PBE run on NbTa (Cmme) finished: lowest q = 0 optical phonon frequency ν_opt (minus sign if imaginary) = 67.07 1/cm
PBEsol run on AgKBr₂ (P3̄m1) finished: lowest q = 0 optical phonon frequency ν_opt (minus sign if imaginary) = 64.30 1/cm
PBEsol run on SnPb2Si3Ge6 (P31m) finished: lowest q = 0 optical phonon frequency ν_opt (minus sign if imaginary) = 37.94 1/cm
PET-MAD-S 1.6 (machine-learned potential) run on SnSi₂CGe₂ (P3m1) finished: lowest q = 0 optical phonon frequency ν_opt (minus sign if imaginary) = 71.12 1/cm
PBE run on WSiC₂ (R3m) finished: lowest q = 0 optical phonon frequency ν_opt (minus sign if imaginary) = 136.2 1/cm
MACE-MPA-0 (machine-learned potential) run on LuSc2N3 (P-3m1) finished: lowest q = 0 optical phonon frequency ν_opt (minus sign if imaginary) = 140.5 1/cm
PET-OMat-S (machine-learned potential) run on PdCoFe₂ (P4/mmm) finished: lowest q = 0 optical phonon frequency ν_opt (minus sign if imaginary) = 111.1 1/cm
Stillinger-Weber (force field) run on Zn₂Hg₃SeTe₄ (Cm) finished: lowest q = 0 optical phonon frequency ν_opt (minus sign if imaginary) = 35.78 1/cm
PBEsol run on TaSiC₂ (P6₃mc) finished: lowest q = 0 optical phonon frequency ν_opt (minus sign if imaginary) = 64.35 1/cm
SevenNet-0 (machine-learned potential) run on AlGa₂P₂As (P3m1) finished: lowest q = 0 optical phonon frequency ν_opt (minus sign if imaginary) = 66.51 1/cm
SevenNet-l3i5 (machine-learned potential) run on CrWSi₄ (C2/m) finished: lowest q = 0 optical phonon frequency ν_opt (minus sign if imaginary) = 170.0 1/cm
PBE run on GaCuAsCl (Cc) finished: lowest q = 0 optical phonon frequency ν_opt (minus sign if imaginary) = 54.06 1/cm
MEAM (force field) run on Fe₃Mn (Cmmm) finished: lowest q = 0 optical phonon frequency ν_opt (minus sign if imaginary) = 88.49 1/cm
PET-OMat-S (machine-learned potential) run on InBP₂ (P3m1) finished: lowest q = 0 optical phonon frequency ν_opt (minus sign if imaginary) = 102.6 1/cm
PET-MAD-S 1.6 (machine-learned potential) run on Zn₅SeTe₄ (R3m) finished: lowest q = 0 optical phonon frequency ν_opt (minus sign if imaginary) = 31.90 1/cm
SevenNet-l3i5 (machine-learned potential) run on Co₄SiGe₃ (Cm) finished: lowest q = 0 optical phonon frequency ν_opt (minus sign if imaginary) = 105.0 1/cm
PET-OMat-S (machine-learned potential) run on CoMo₂ (I4/mcm) finished: lowest q = 0 optical phonon frequency ν_opt (minus sign if imaginary) = 151.1 1/cm
PET-OMAD-S (machine-learned potential) run on Zn₃Hg₂S₄Se (Imm2) finished: lowest q = 0 optical phonon frequency ν_opt (minus sign if imaginary) = 24.42 1/cm
PET-OMat-S (machine-learned potential) run on NiCoFe (Imm2) finished: lowest q = 0 optical phonon frequency ν_opt (minus sign if imaginary) = 144.0 1/cm
SevenNet-l3i5 (machine-learned potential) run on Ca3GaAl2Sb (Imm2) finished: lowest q = 0 optical phonon frequency ν_opt (minus sign if imaginary) = 42.90 1/cm
MACE-MPA-0 (machine-learned potential) run on NiTiGe₂ (Pmn2₁) finished: lowest q = 0 optical phonon frequency ν_opt (minus sign if imaginary) = 49.98 1/cm
PET-MAD-S 1.6 (machine-learned potential) run on SnGeSi₄ (Imm2) finished: lowest q = 0 optical phonon frequency ν_opt (minus sign if imaginary) = 92.00 1/cm
PET-OMat-S (machine-learned potential) run on NiPtGeSi (Pmn2₁) finished: lowest q = 0 optical phonon frequency ν_opt (minus sign if imaginary) = 67.48 1/cm
MACE-MPA-0 (machine-learned potential) run on Al₄GaAs₅ (Imm2) finished: lowest q = 0 optical phonon frequency ν_opt (minus sign if imaginary) = 67.65 1/cm